DFT results

Within HSE, LaYP$_{2}$ (P4/mmm) (remark: doubtful: it includes the strain energy of another functional's geometry) is found to have a LaP–YP mixing energy (Fm-3m endmembers as reference) of 52.80 meV per atom.